Simulation summary

| crystal | space group | method | result |
|---|---|---|---|
| Li2PbTiO4 | Pmn21, orthorhombic | r2SCAN | me*[010] 0.66 m_0; me* along a 0.73 m_0; me* along c 2.9 m_0 |
| C12H11FeNO5S | P-1, triclinic | r²SCAN+rVV10 shifted to the HSE06 gap | index of refraction at 33° to the b-axis for a wavelength of 589 nm 1.82; n (λ = 589 nm, E at 19° to a) 1.91; 589 nm refractive index for polarization 24° off the c-axis 1.98 |
| VW2Cr | Fm-3m | r2SCAN | mean atoms-in-molecules (AIM) basin volume for V 9.9 Å^3; mean atoms-in-molecules (AIM) basin volume for W 17.6 Å^3; mean atoms-in-molecules (AIM) basin volume for Cr 11.0 Å^3 |
| Co3IrPt4 | Pmma | r2SCAN | enthalpy of formation -0.07 eV per atom |
| MgPt2Ga | I4/mmm, tetragonal | r2SCAN | Pt 5d partial density of states at the Fermi level per eV per Pt atom 0.14; Ga 4s partial density of states at the Fermi level per eV per Ga atom 0.056; Ga 4p partial density of states at the Fermi level per eV per Ga atom 0.28 |
| Au2CuAl | I-4m2, tetragonal | r2SCAN | volume-normalised absorption cross-section of a small spherical particle in water over 400–700 nm 18 μm²/μm³; volume-normalised absorption cross-section of a small spherical particle in water over 700–1350 nm 3.7 μm²/μm³ |
| ScHf4TaGe4 | P4/m, tetragonal | r2SCAN | volume magnetization μ0M 0.046 T; spin polarization at EF 12 % |
| Tl3WBr2Cl6 | P-1 | r²SCAN+U+rVV10 | cell volume per atom 30.0 Å^3/atom |
| Mg7Ga2Al2 | C2/m | r2SCAN | ε2^inter(3 eV) 7.0; ε2^inter(5 eV) 1.3 |
| C8H20BiCuI5N | P-1, triclinic | r²SCAN+rVV10 | electron DOS mass mde 3.4 m_0; effective conduction band density of states (300 K) 1.6e+20 per cm³; gap to the next-higher conduction band 0.00 eV; hole effective mass 9.0 m_0; hole DOS mass mdh 5.7 m_0; hole effective density of states (Nv) at 300 K 3.4e+20 per cm³ |
| Mn2InC | P63/mmc, hexagonal | r2SCAN | real part ε1 of the complex permittivity for 633 nm light 6.2; optical dielectric constant (imaginary part, 633 nm) 23 |
| Sr3Ir2Zn3 | Cmcm | r2SCAN | plasma frequency ωp 2.73 eV; √⟨v_F²⟩ 4.73 ×10⁵ m/s; figure of merit ρ0λ 34.3 ×10⁻¹⁶ Ω m²; lowest free-carrier plasma energy 2.07 eV; maximum plasma frequency 3.27 eV; resistivity–mean free path product along the best axis 28.3 ×10⁻¹⁶ Ω m² |